Compound; Symmetry; Functional; Elastic constant (C11) [GPa]; Elastic constant (C12) [GPa]; Elastic constant (C13) [GPa]; Elastic constant (C22) [GPa]; Elastic constant (C23) [GPa]; Elastic constant (C33) [GPa]
TlCr2V3S8; Cm, no. 8; DFT-r2SCAN; 110; 31.8; 40.3; 144; 37.2; 110
La5PtIn2; Pbam, no. 55; DFT-r2SCAN; 39.8; 40.4; 39.6; 67.0; 40.5; 78.4